Compound & Space group & System & Functional & Remark & Result \\
\hline
As2Se3 in non-crystalline form & - & one H2O molecule, at one cell's lowest site, centred 3.02 Å from the nearest atom of the undisturbed glass, closest contact H to Se 2.50 Å & r2SCAN+rVV10 & not checked against measurements; a learned potential made the glass & solution energy (relative to the free gas, negative if bound) -0.61 eV; ZPE correction to the solution energy 0.06 eV \\
TiAl3 & I4/mmm & V on Ti's site, rich limits set by the pure elements or spontaneous vacancies, ignoring other compounds & RPBE on r2SCAN geometries & not checked against measurements & heat of solution of bulk vanadium at the Ti-rich limit 0.47 eV; heat of solution of bulk vanadium at the Al-rich limit -1.08 eV \\
MoP & P-6m2 & W on Mo's site, rich limits set by the pure elements or spontaneous vacancies, ignoring other compounds & r²SCAN & not checked against measurements & heat of solution of bulk tungsten at the Mo-rich limit 0.53 eV; heat of solution of bulk tungsten at the P-rich limit -0.88 eV \\
HfB2 & P6/mmm & interstitial Rh & RPBE on r2SCAN geometries & not checked against measurements; may not be converged with the cell's size; it pushes an atom of B off its site & dissolution energy of Rh, referenced to bulk Rh 7.78 eV \\
TaN & P-6m2 & Bi on N's site, rich limits set by the pure elements or spontaneous vacancies, ignoring other compounds & optB86b-vdW on r2SCAN geometries & not checked against measurements & heat of solution of bulk bismuth at the Ta-rich limit 11.04 eV; heat of solution of bulk bismuth at the N-rich limit 13.71 eV \\
Au (gold) & Fm-3m, cubic & Cl interstitial, most stable site, Cl taken from HCl with release of H2 & RPBE on rescaled r2SCAN geometries & not checked against measurements; the small cell strains the interstitial, raising its energy & E_sol (no ZPE) 4.02 eV; E_sol incl. r2SCAN ZPE 4.02 eV \\
TiRu & Pm-3m, cubic & fluorine trapped by the titanium vacancy, F next to 1 Ru and 4 Ti, one Ru atom moved from its own site to a site of Ti, including the vacancy's formation, F taken from F2 gas, removed Ti referred to the pure element & PBEsol on rescaled r2SCAN geometries & not checked against measurements & E_sol (no ZPE) 2.20 eV; E_sol incl. r2SCAN ZPE 2.22 eV \\
molybdenum interstitial in amorphous MgAl2O4 & - & charge 0, mean over cells' lowest sites & DD-PBE0 on r2SCAN geometries & not checked against measurements; a learned potential made the glass & solution energy relative to an isolated Mo atom 0.11 eV \\
Mo2N (dimolybdenum nitride) & I4_1/amd, tetragonal & Fe replacing N & optB86b-vdW on r2SCAN geometries & not checked against measurements; the host's order may not be its lowest; the perfect host can distort, which makes this less sure & solution energy of Fe relative to bulk Fe and N2 4.38 eV \\
NbSi2 (niobium disilicide) & P6_222, hexagonal & W replacing Nb, rich limits set by the pure elements or spontaneous vacancies, ignoring other compounds & RPBE on r2SCAN geometries & not checked against measurements & heat of solution of bulk tungsten at the Nb-rich limit 0.83 eV; heat of solution of bulk tungsten at the Si-rich limit -0.75 eV \\
Ta4N5 & I4/m, tetragonal & Cr interstitial & optB86b-vdW on r2SCAN geometries & not checked against measurements & dissolution energy of Cr, referenced to bulk Cr 1.34 eV \\
WC (tungsten carbide) & P-6m2, hexagonal & Pd replacing C & RPBE on r2SCAN geometries & not checked against measurements & heat of solution of palladium (references: bulk Pd, diamond-phase carbon) 7.77 eV \\
manganese interstitial in amorphous Si3N4 & - & charge +3, Fermi level at mid-gap, mean over cells' lowest sites & r²SCAN & not checked against measurements; a learned potential made the glass; charge or spin leaves the guest in some cells; the guest binds to a flaw of the glass in some cells; the glass settled further in some cells & E_sol (ref. bulk Mn) 2.78 eV; solution energy relative to an isolated Mn atom -0.44 eV \\
HfN (hafnium nitride) & Fm-3m, cubic & Cr replacing Hf, rich limits set by the pure elements or spontaneous vacancies, ignoring other compounds & optB86b-vdW on r2SCAN geometries & not checked against measurements & heat of solution of bulk chromium at the Hf-rich limit 2.81 eV; heat of solution of bulk chromium at the N-rich limit 1.16 eV \\
added indium atom in amorphous SiOₓ at x = 1.75 & - & charge +3, Fermi level at mid-gap, mean over cells' lowest sites & DD-PBE0 on r2SCAN geometries & not checked against measurements; the glass is a bond-switching model & solution energy relative to an isolated In atom 3.09 eV \\
extra silver atom in fluorosilicate glass (SiOF) with F content of 7% & - & charge +1, Fermi level at mid-gap, mean over cells' lowest sites & r²SCAN & not checked against measurements; the glass is a bond-switching model & E_sol (ref. bulk Ag) 1.72 eV; solution energy relative to an isolated Ag atom -1.15 eV \\